{"compound": "La2GaP", "space_group": "Cmcm", "method": "r2SCANh", "E_f [eV per atom]": -1.29}
{"compound": "Mn6SiB", "space_group": "Pmc21", "method": "r2SCAN", "ρ [g/cm3]": 6.18, "cohesive energy [eV per atom]": 3.94, "density of states at the Fermi level [per eV per atom]": 0.607}
{"compound": "Al2WO6", "space_group": "P42/mnm", "system": "NM calculation", "method": "r2SCAN", "ρ [g/cm3]": 6.40, "cohesive energy [eV per atom]": 6.43}
{"compound": "BiTeS4", "space_group": "C2", "system": "NM calculation", "method": "r2SCAN+rVV10", "E_f [eV per atom]": -0.13}